First-principles data

Sr3CaIrO6 (R-3c) by DFT-r2SCAN → width of the fully spin-polarized energy window below the VBM 0.17 eV, spin splitting between the conduction band edges 2.80 eV
Fr₂KCeF₆ (Fm3̄m, #225) by r2SCAN+U → width of the fully spin-polarized energy window below the VBM 4.74 eV, spin splitting between the conduction band edges 0.02 eV
PbAm3I8 (P3m1) by r2SCAN+rVV10 → width of the fully spin-polarized energy window below the VBM 2.38 eV, spin splitting between the conduction band edges 0.00 eV
MnAsO4 (P21/c) by r2SCAN+U → width of the fully spin-polarized energy window below the VBM 0.96 eV, spin splitting between the conduction band edges 1.76 eV